First-principles data

[optB88-vdW//r²SCAN+rVV10] hydroxylated monoclinic HfO2(-111), with 2.3 terminal OH and 2.3 bridging OH per nm², reaction RuCp2 → Ru(C5H5)* + C5H5* (RuCp2 = bis(cyclopentadienyl)ruthenium), 1.31 nm² cell (remark: not checked against measurements): ΔE_rxn (separated reactants → adsorbed products, surface annealed) = 0.69 eV
[r²SCAN+rVV10] pristine TiN(100), reaction [C4H9S]* + SiH3(NSi2H6) → NSi2H6* + [C4H9S]SiH3 at a full inhibitor layer of butanethiol (bound by BuSH → C4H9S* + ½ H2; 5.6 per nm²), supercell area of 1.78 nm² (remark: not checked against measurements; from a constrained structure, not a true saddle; the reference layer relaxed to a lower form): ETS − E(separated reactants) = 4.24 eV, activation energy from the adsorbed state = 4.56 eV
[transition-state theory on HSE06-D3(BJ)//r²SCAN+rVV10] a-SiO2 (4.1 OH/nm²), reaction O-[C10H23Si]* + MoO2Cl2 → O-MoOCl2(O[C10H23Si])* at a full inhibitor layer of (dimethylamino)dimethyl(octyl)silane (bound by SiMe2(nOct)(NMe2) + H* → SiC10H23* + C2H7N; 2.8 per nm²), 1.45 nm² periodic slab, gas held at 10 Pa (remark: not checked against measurements; an unconfirmed saddle; one patch of a glass that a learned potential made; the slab has a lower form; with estimated vibrations): log10(k/s⁻¹) from the adsorbed state at 400 °C = -4.8